When AsLi4Pd2 in R-3m, no. 166 is calculated with DFT (r2SCAN), the total magnetic moment per atom is 0.00 μ_B/atom.
We ran r²SCAN+rVV10 on ClO6RbSb4 in P6/mmm, no. 191 and found that its total magnetic moment per atom is 0.00 μ_B/atom.
When CsNaAc2O4 in R3m is calculated with DFT (r2SCAN), the total magnetic moment per atom is 0.00 μ_B/atom.
When Zn2PI in R-3m is calculated with r²SCAN+rVV10, the total magnetic moment per atom is 0.00 μ_B/atom.
We ran DFT (r2SCAN) on KNO3 in C2/m, no. 12 and found that its total magnetic moment per atom is 0.00 μ_B/atom.
We ran r²SCAN+rVV10 on K2Ti2O5·2H2O in C2/m, no. 12 and found that its total magnetic moment per atom is 0.00 μ_B/atom.
We ran DFT (PBE) on BiCa in P63/mmc, no. 194 and found that its total magnetic moment per atom is 0.00 μ_B/atom.
We ran DFT (r2SCAN) on Li3FeMoO5 in P1 (remark: the magnetic order is undecided) and found that its total magnetic moment per atom is 0.17 μ_B/atom.
When Ag7O8 in Fm-3m, no. 225 is calculated with DFT (r2SCAN), the total magnetic moment per atom is 0.00 μ_B/atom.
We ran DFT (PBEsol) on Al3IrPt2Th3 in P-62m, no. 189 and found that its total magnetic moment per atom is 0.00 μ_B/atom.
When HfS6Ti2 in P21/m, no. 11 is calculated with DFT (r2SCAN), the total magnetic moment per atom is 0.00 μ_B/atom.
We ran DFT (PBE) on Cu5In6 in P4/mmm, no. 123 and found that its total magnetic moment per atom is 0.00 μ_B/atom.
We ran DFT (r2SCAN) on AgHgTe2Tl in Pnma, no. 62 and found that its total magnetic moment per atom is 0.00 μ_B/atom.
We ran DFT (r2SCAN) on La2RuH6 in Fm-3m (remark: the magnetic order is undecided) and found that its total magnetic moment per atom is 0.07 μ_B/atom.
When AcBiO8Sb2 in P2, no. 3 is calculated with DFT (r2SCAN), the total magnetic moment per atom is 0.00 μ_B/atom.
We ran r²SCAN+rVV10 on AsBaBiCd in I4/mmm, no. 139 and found that its total magnetic moment per atom is 0.00 μ_B/atom.
When Ca7Ga4Zn4 in P-43m, no. 215 is calculated with r²SCAN+rVV10, the total magnetic moment per atom is 0.00 μ_B/atom.
When SrPdHg2 in Cmcm is calculated with DFT (r2SCAN), the total magnetic moment per atom is 0.00 μ_B/atom.
When PtRuZr2 in Fm-3m, no. 225 is calculated with DFT (r2SCAN), the total magnetic moment per atom is 0.00 μ_B/atom.
We ran DFT (r2SCAN) on Al2OsTc in P4/mmm, no. 123 and found that its total magnetic moment per atom is 0.00 μ_B/atom.
We ran hybrid DFT (HSE06) on LuNa3O5Ti in C2, no. 5 and found that its total magnetic moment per atom is 0.00 μ_B/atom.
We ran DFT (PBEsol) on NbSe in P-6m2, no. 187 and found that its total magnetic moment per atom is 0.00 μ_B/atom.
When Bi2S4Sn in R-3m, no. 166 is calculated with r²SCAN+rVV10, the total magnetic moment per atom is 0.00 μ_B/atom.
We ran DFT (r2SCAN) on AuLuPd2 in I-4m2, no. 119 and found that its total magnetic moment per atom is 0.00 μ_B/atom.